First-principles data

crystal & case & method & remark & Zn 1s binding energy shift in the initial-state approximation, relative to the Zn mean in the pristine film [eV] & defect-induced initial-state shift in the Zn 1s binding energy of the same atom [eV] \\
\hline
reduced-density amorphous InGaZnO$_{4}$ (ρ = 4.75 g cm⁻³) & Zn atom (bonded to 4 O; 2.49 Å from the defect) at interstitial H (charge -1; as a hydroxyl; nearest metals Zn at 2.5 Å, In at 2.7 Å, In at 2.7 Å, Ga at 2.9 Å and Ga at 3.6 Å) & r2SCAN & not checked against measurements; a learned potential made the glass; it may ionize in a larger cell; metals trap two of the electrons, and in HSE06 such forms are almost never as stable as charge +1; without the cell's charged background, about 0.2 eV higher per unit of positive charge; with the core hole its sign may differ & -0.27 & -0.09 \\